{"compound": "β-Si3N4(0001) with respective NH2 and NH surface densities of 6.0 and 6.0 nm⁻²", "system": "reaction N-SiH2(NEt2)* + N2H4 → N-SiH2(NHNH2)* + HNEt2 (co-reactant's ligand exchange; following N-H* + SiH2(NEt2)2 → N-SiH2(NEt2)* + HNEt2; the grafted Si is bonded to one NH of the surface), 1.50 nm² supercell", "method": "r2SCAN+rVV10", "saddle-point distance R(H···N) of the bond formed in the reaction [Å]": 1.23, "saddle-point distance R(Si···N) of the bond formed in the reaction [Å]": 2.06, "TS bond length of the scissile N-H bond [Å]": 1.37, "TS bond length of the scissile Si-N bond [Å]": 1.90, "lower limit for the imaginary reaction-coordinate frequency of the activated complex [cm⁻¹]": 1156}
{"compound": "α-cristobalite SiO2(101) with 4.9 single silanols per nm²", "system": "band of the symmetric Mo-O stretch of OH bonded to Mo (mixed with the motion of the slab's own bonds; one mode per cell) at the reacting site after the step O-MoCl3(OH)* + H2O → O-MoCl2(OH)2* + HCl (earlier: MoCl5 binds at O-H and loses Cl as HCl, then H2O replaces the grafted group's Cl with OH, releasing HCl), 1.6 nm² cell", "method": "r2SCAN+rVV10", "remark": "the product may have lower forms", "⟨d⟩ of the stretching bonds [Å]": 1.868, "Cartesian interatomic force constant along the bond [eV/Å²]": 21.3}
{"compound": "gas-phase reaction MoH2Cp2 + Si(NH2)(OSiH3)3 → MoH2(NH2)Cp + Si(OSiH3)3(cyclo[CHCHCHCHCH])", "system": "second reactant: a molecular model of an amino group on oxide; surface modeled: silicon oxynitride", "method": "PBE0-D3(BJ)//ωB97X-D3(BJ)", "remark": "not checked against measurements", "enthalpy change of the reaction at 298 K [kJ/mol]": 252.0}
{"compound": "anatase TiO2", "system": "substitutional N impurity at the O site, total magnetization (μB): 1 for q = 0, 0 for q = -1", "method": "HSE06", "remark": "one charge is never the lowest (negative U); such energies were too low in their lab check", "E_em for electron capture at q = 0 (vertical, if radiative) [eV]": 0.79, "vertical optical ionization energy, electron to the conduction band, initial charge state -1 [eV]": 3.09}
{"compound": "MgZnO2 (Pmc21) with 6.25% of the Mg sites occupied by Ce (1.3×10²¹ cm⁻³)", "system": "non-SOC calculation, ordered alloy host at its undoped r2SCAN lattice constants, periodic neutral impurity array", "method": "HSE06 on r2SCAN geometries", "remark": "not checked against measurements", "Fermi level position with respect to the conduction band edge (E_F − E_c) [eV]": 1.127}
{"compound": "reaction Ti(CH3)Cl3* + SiCl3* → Ti(CH3)Cl2* + SiCl4* on TiSi2(131) (C54) with a mixed Si/Ti termination (axis convention a < b < c)", "method": "rev-vdW-DF2", "remark": "the saddle has no imaginary mode on a rigid slab", "transition-state Ti–Cl bond length for the bond being broken [Å]": 3.81, "Cl-Si separation at the saddle point for the nascent bond [Å]": 2.40, "Bader charge on the adsorbate in the transition state (net) [e]": -1.08, "zero-point vibrational energy correction to the forward reaction barrier [eV]": -0.05}
{"compound": "reaction AlH3(N(CH3)3)* → AlH3* + N(CH3)3* on Al-terminated Al3Ta(110) precovered with 7.2 Br per nm²", "system": "surface cell area 1.4 nm²", "method": "optB88-vdW//rev-vdW-DF2", "remark": "the same calculation in rev-vdW-DF2 missed its lab check on clean surfaces' barriers; the layer has a lower arrangement that the search missed; the surface itself rearranges; may include a further rebuilding of the surface; the saddle is mainly another motion than the bond's breaking", "transition-state energy referenced to the vapour-phase reactant [eV]": -0.41}
{"compound": "clean W(110) surface", "system": "adsorbed product of the step B2H6 → H* + B2H5* (B2H6 dissociates at its B-H bond), adsorbate coverage of 0.88 per nm²", "method": "r2SCAN on r2SCAN+rVV10 geometries", "remark": "the product may have lower forms", "surface work function in the presence of the adsorbate [eV]": 4.89}
{"compound": "wurtzite AlN", "space_group": "P63mc", "system": "Sb on N's site, net spin 0 μB at charge 0 and 1 μB at charge -1", "method": "HISS", "remark": "from an extrapolated curve; such barriers missed their lab check, and real ones can be far lower", "Marcus barrier for electron capture in charge state 0 [eV]": 0.14}
{"compound": "amorphous In-Ga-O with In:Ga = 1:5", "system": "Ga atom (bonded to 4 O; 3.98 Å from the defect) at an O vacancy (charge +2; the missing O was bonded to 3 Ga; nearest metals Ga at 2.2 Å, Ga at 2.6 Å, Ga at 2.9 Å, Ga at 3.1 Å and Ga at 3.1 Å)", "method": "r2SCAN", "remark": "such values missed their lab check; a learned potential made the glass", "nuclear quadrupole coupling constant C_Q of ⁷¹Ga [MHz]": -17.4, "η (EFG)": 0.77}
{"compound": "ZrB2", "space_group": "P6/mmm", "system": "Ta migration by the vacancy mechanism, on Zr's site, paired with a vacancy of Zr", "method": "r2SCAN", "net atomic charge of Ta from Bader analysis, lowest-energy state [e]": 1.47, "m_Ta, lowest-energy state [μB]": 0, "defect relaxation volume in the ground state [Å3]": -8.0, "closest Ta-B contact in the lowest-energy structure [Å]": 2.51, "closest Ta-Zr contact in the lowest-energy structure [Å]": 3.15}
{"compound": "H-terminated Si(110) (one H per top Si atom) with 9.6 H per nm² additionally adsorbed", "system": "reaction 1/2 H2(g) → H(surface), 1.25 nm² surface cell", "method": "r2SCAN+rVV10", "remark": "this method missed its lab check on metals; a rebuilt layer, which a real surface needn't reach", "integral reaction energy at this coverage, averaged from zero coverage [eV]": 0.05, "mean differential reaction energy over the coverage step from 6.4 per nm² to this coverage [eV]": 0.02}
{"compound": "amorphous SiBCN with 8% H (modelled as Si28B24N54C8H10)", "system": "reaction B-C + CH3OH → B-OCH3 + H-C of one molecule with one B-C bond, mean over 3 typical bonds", "method": "PBE0-D3(BJ) on r2SCAN+rVV10 geometries", "remark": "barely checked against measurements; the glass is a bond-switching model; this glass's gap and easiest reactions may be those of defects; probably about 0.2 eV too low, to judge by coupled cluster on molecules; many such bonds gave no path", "E(TS) − E(free molecule) − E(empty glass) [eV]": 1.75}
{"compound": "surface reaction RhF6_ads → RhF5_ads + F_ads on Rh(111) with 9.9 × 10¹⁴ cm⁻² of preadsorbed F", "system": "surface cell area 1.01 nm²", "method": "harmonic transition-state theory on r2SCAN+rVV10//rev-vdW-DF2", "remark": "the same calculation in rev-vdW-DF2 missed its lab check on clean surfaces' barriers; the energy of spin polarization is rev-vdW-DF2's; the slab's lower magnetic state isn't used; may be too fast, as any rise to the separated fragments isn't counted; may be off by tenths of an eV, from the treatment of spin", "decadic logarithm of the forward rate coefficient in s⁻¹ at 200 °C": 0.8, "decadic logarithm of the forward rate coefficient in s⁻¹ at 300 °C": 2.9, "decadic logarithm of the forward rate coefficient in s⁻¹ at 400 °C": 4.4}
{"compound": "Mo-site-doped 2H-MoS2 (P63/mmc) with an atomic ratio Ti/(Mo + Ti) of 4.17% (7.7×10²⁰ cm⁻³)", "system": "bulk layered compound, periodic impurities in the neutral charge state, lattice vectors from r2SCAN+rVV10 before doping, SOC off", "method": "LAK on r2SCAN+rVV10 geometries", "remark": "not checked against measurements; its carriers just fill a band of the ordered array, and might be free in a random alloy", "E_V(doped) − E_V(undoped) with the host cores aligned [eV]": 0.150, "unfolded spectral weight of the valence band maximum [%]": 88, "Ti character of the VBM [%]": 4.0, "change in CBM energy due to doping, with the host atom cores as reference [eV]": 0.054, "spectral weight retained by the conduction band edge [%]": 95, "fraction of the conduction band edge state on titanium [%]": 0.4}
{"compound": "Zn on Al's site near the interface of amorphous Al2O3 on amorphous InGa3Zn2O8", "system": "0.2 Å into the amorphous InGa3Zn2O8 from interface 1, at a site bonded to 5 O", "method": "HISS", "remark": "one site in one model; involves a charge at which the stack's own anions bond to each other; the same calculation in HSE06 missed its lab check", "defect level (+1/-1) above E_V of a-InGa3Zn2O8 [eV]": 1.56}
{"compound": "Au on Si's site near the interface of pseudomorphic Si0.75Ge0.25 on Si(001)", "system": "depth 2.0 Å in Si (interface 1), site coordinated by 4 Si", "method": "HSE06", "remark": "one site in one model", "net spin polarization N↑ − N↓ in charge state -1 [μB]": 0.00, "Au–Si bond length, the shortest bond of the Au atom, in charge state -1 [Å]": 2.386, "atomic charge of Au in the intrinsic atomic orbital basis, charge state -1 [e]": 0.65}
{"compound": "Ti2AlC", "space_group": "P63/mmc", "system": "MAX-phase structure, in tension along [2-1-10], other stresses relaxed", "method": "RPBE", "remark": "not checked against measurements", "engineering tensile strain at peak stress [%]": 20}
{"compound": "monoclinic ZrO2", "space_group": "No. 14", "system": "substitutional C impurity at the O site neighboring a substitutional La impurity at the Zr site, O site (3 × Zr, 2.05–2.16 Å), q = +3", "method": "r2SCAN", "remark": "such values missed their lab check", "initial-state O 1s core-level binding-energy shift relative to the perfect crystal (single atom 3.3 Å from the defect center, lower value of the 2 inequivalent sites at that distance) [eV]": 0.31, "initial-state chemical shift of the oxygen 1s binding energy, referenced to the perfect lattice, for the atom with the higher value of 2 distinct kinds lying 3.3 Å from the centre of the defect [eV]": 0.62, "O 1s XPS binding energy shift from the pristine host (initial-state approximation, one atom 3.5 Å away from the defect center) [eV]": 0.48, "O 1s XPS binding energy shift from the pristine host (initial-state approximation, one atom 3.6 Å away from the defect center) [eV]": 0.41, "O 1s XPS binding energy shift from the pristine host (initial-state approximation, one atom 3.7 Å away from the defect center) [eV]": 0.32, "O 1s XPS binding energy shift from the pristine host (initial-state approximation, one atom 4.3 Å away from the defect center) [eV]": 0.64}
{"compound": "gas-phase ligand transfer V(N(CH3)2)4 + SiH2Cl2 -> V(N(CH3)2)3Cl + SiH2ClN(CH3)2", "method": "ωB97X-D3(BJ)", "bond length r(V–N) (reactant 1, reacting bond) [Å]": 1.85, "first-reactant Mayer bond order for the V–N bond that undergoes reaction": 0.95, "Hirshfeld charge q_V in reactant 1 [e]": 0.43, "separation between the Si and Cl atoms of the second reactant's reacting bond [Å]": 2.04, "second-reactant Mayer bond order for the Si–Cl bond that undergoes reaction": 1.18, "q_Hirshfeld(Si) in reactant 2 [e]": 0.35}
{"compound": "zinc-blende GaAs", "space_group": "No. 216", "system": "substitutional Cu impurity at the Ga site neighboring an interstitial Li atom, charge-state-specific ground-state geometry", "method": "r2SCAN", "isotropic elastic dipole in charge state -1 with the Fermi level at the VBM (positive for lattice expansion) [eV]": 0.5}
{"compound": "the reaction Ru(dmpd)2* + H* → Ru(dmpd)* + Hdmpd* on Ru(0001) precovered with 5.0 H per nm²", "system": "1.59 nm² cell, Hdmpd: 2,4-dimethyl-1,3-pentadiene, dmpd: 2,4-dimethylpentadienyl", "method": "harmonic transition-state theory on optB88-vdW//rev-vdW-DF2", "remark": "the same calculation in rev-vdW-DF2 missed its lab check on clean surfaces' barriers; the search may have missed a lower arrangement of the layer; only an estimate, as no saddle converged; may be too fast, as any rise to the separated fragments isn't counted", "log10 of the forward rate constant in s⁻¹ at 200 °C, per site at unit coverages": 5.3, "log10 of the forward rate constant in s⁻¹ at 300 °C, per site at unit coverages": 6.5, "log10 of the forward rate constant in s⁻¹ at 400 °C, per site at unit coverages": 7.3}
{"compound": "monoclinic Al7ScN8", "space_group": "No. 8", "system": "substitutional B impurity at the N site, ordered compound, not a random alloy, Wyckoff site 2a, 4 × Al at d_avg = 1.94 Å", "method": "DD-RSH-CAM", "maximum stable charge state, q_max [e]": 6}
{"compound": "cubic InP", "space_group": "No. 216", "system": "In on P's site at the In core of the 90° Shockley partial, Burgers vector 1/6⟨112⟩, line along ⟨110⟩, glide plane (111), core structure: glide set, with the double-period reconstruction, one defect per 16.7 Å of line", "method": "r2SCAN", "remark": "this method missed its lab check in Si", "dislocation binding energy for a Fermi level 0.54 eV above the valence band maximum, positive if attractive [eV]": 1.93, "dislocation binding energy for a Fermi level 1.03 eV above the valence band maximum, positive if attractive [eV]": 1.59}